Computed values

According to r²SCAN, Ti3PdZn2 (space group Pmmm) has a Zn quadrupolar coupling constant CQ (absolute value) of 14.2 MHz and a frequency of the uppermost Zn NQR line of 4.26 MHz.
At the r²SCAN level, MnRuZn2 (space group I4/mmm) shows a Ru quadrupolar coupling constant CQ (absolute value) of 45.6 MHz, a frequency of the uppermost Ru NQR line of 13.7 MHz, a zz component of the Zn electric-field-gradient tensor in its principal axis system of -4.09 ×10²¹ V/m², an asymmetry parameter of the electric field gradient at Zn of 0.00, a Zn quadrupolar coupling constant CQ (absolute value) of 12.1 MHz and a frequency of the uppermost Zn NQR line of 3.62 MHz.
At the r²SCAN level, Ba3Mg4Zn4 (space group I-43m) shows a Mg quadrupolar coupling constant CQ (absolute value) of 2.16 MHz, a frequency of the uppermost Mg NQR line of 0.649 MHz, a zz component of the Zn electric-field-gradient tensor in its principal axis system of -3.59 ×10²¹ V/m², an asymmetry parameter of the electric field gradient at Zn of 0.00, a Zn quadrupolar coupling constant CQ (absolute value) of 10.6 MHz and a frequency of the uppermost Zn NQR line of 3.18 MHz.
At the r²SCAN level, Hf2ZrSnN (space group Cmcm) shows a Zr quadrupolar coupling constant CQ (absolute value) of 56.1 MHz, a frequency of the uppermost Zr NQR line of 16.8 MHz, a zz component of the Sn electric-field-gradient tensor in its principal axis system of 12.9 ×10²¹ V/m², an asymmetry parameter of the electric field gradient at Sn of 0.33, a zz component of the N electric-field-gradient tensor in its principal axis system of -0.88 ×10²¹ V/m² and an asymmetry parameter of the electric field gradient at N of 0.93.
According to r2SCAN+rVV10, BaBrO4Tc (space group C2/m) has a Tc quadrupolar coupling constant CQ (absolute value) of 11.1 MHz, a frequency of the uppermost Tc NQR line of 1.83 MHz, a zz component of the Br electric-field-gradient tensor in its principal axis system of -4.12 ×10²¹ V/m², an asymmetry parameter of the electric field gradient at Br of 0.49, a Br quadrupolar coupling constant CQ (absolute value) of 30.8 MHz and a frequency of the uppermost Br NQR line of 16.0 MHz.
According to r²SCAN, Bi2ClO4Tl (space group P4/mmm) has an O quadrupolar coupling constant CQ (absolute value) of 2.13 MHz and a frequency of the uppermost O NQR line of 0.585 MHz.
At the r²SCAN level, MoPt14Cu (space group P4/mmm) shows a Cu quadrupolar coupling constant CQ (absolute value) of 4.06 MHz and a frequency of the uppermost Cu NQR line of 2.03 MHz.
At the r2SCAN+rVV10 level, CsNaS (space group P4/nmm) shows a Na quadrupolar coupling constant CQ (absolute value) of 1.16 MHz, a frequency of the uppermost Na NQR line of 0.582 MHz, a zz component of the S electric-field-gradient tensor in its principal axis system of 0.41 ×10²¹ V/m², an asymmetry parameter of the electric field gradient at S of 0.00, a S quadrupolar coupling constant CQ (absolute value) of 0.681 MHz and a frequency of the uppermost S NQR line of 0.340 MHz.
According to r²SCAN, Cr3Cu2Se8Ti (space group R-3m) has a Cr quadrupolar coupling constant CQ (absolute value) of 4.45 MHz, a frequency of the uppermost Cr NQR line of 2.24 MHz, a zz component of the Ti electric-field-gradient tensor in its principal axis system of 1.03 ×10²¹ V/m², an asymmetry parameter of the electric field gradient at Ti of 0.00, a Ti quadrupolar coupling constant CQ (absolute value) of 6.16 MHz and a frequency of the uppermost Ti NQR line of 1.32 MHz.
According to r2SCAN+rVV10, C13H13NOSe (space group P-1) has a N quadrupolar coupling constant CQ (absolute value) of 1.90 MHz, a frequency of the uppermost N NQR line of 1.50 MHz, a zz component of the Se electric-field-gradient tensor in its principal axis system of 46.1 ×10²¹ V/m² and an asymmetry parameter of the electric field gradient at Se of 0.36.
According to r2SCAN+rVV10, CaCd2Cs2Se4 (space group C2/m) has a Ca quadrupolar coupling constant CQ (absolute value) of 3.23 MHz, a frequency of the uppermost Ca NQR line of 0.689 MHz, a zz component of the Cd electric-field-gradient tensor in its principal axis system of -6.65 ×10²¹ V/m² and an asymmetry parameter of the electric field gradient at Cd of 0.60.
According to r2SCAN+rVV10, C18H14BrNO (space group P21) has a N quadrupolar coupling constant CQ (absolute value) of 3.80 MHz, a frequency of the uppermost N NQR line of 2.98 MHz, a zz component of the Br electric-field-gradient tensor in its principal axis system of 74.1 ×10²¹ V/m², an asymmetry parameter of the electric field gradient at Br of 0.15, a Br quadrupolar coupling constant CQ (absolute value) of 553 MHz and a frequency of the uppermost Br NQR line of 278 MHz.
According to r²SCAN, CrFSb2 (space group I4/mmm) has a Sb quadrupolar coupling constant CQ (absolute value) of 87.3 MHz, a frequency of the uppermost Sb NQR line of 26.2 MHz, a zz component of the F electric-field-gradient tensor in its principal axis system of 1.37 ×10²¹ V/m² and an asymmetry parameter of the electric field gradient at F of 0.00.
According to r2SCAN+rVV10, manganese bismuth selenide (Bi2MnSe4) (space group C2/m) has a Mn quadrupolar coupling constant CQ (absolute value) of 12.0 MHz and a frequency of the uppermost Mn NQR line of 3.32 MHz.
According to r²SCAN, RuScTa2 (space group Immm) has a Ta quadrupolar coupling constant CQ (absolute value) of 1003 MHz, a frequency of the uppermost Ta NQR line of 215 MHz, a zz component of the Ru electric-field-gradient tensor in its principal axis system of -4.61 ×10²¹ V/m², an asymmetry parameter of the electric field gradient at Ru of 0.61, a Ru quadrupolar coupling constant CQ (absolute value) of 51.3 MHz and a frequency of the uppermost Ru NQR line of 14.5 MHz.
According to r²SCAN, Ca2LaIrO6 (space group P21/c) has a La quadrupolar coupling constant CQ (absolute value) of 79.5 MHz and a frequency of the uppermost La NQR line of 16.5 MHz.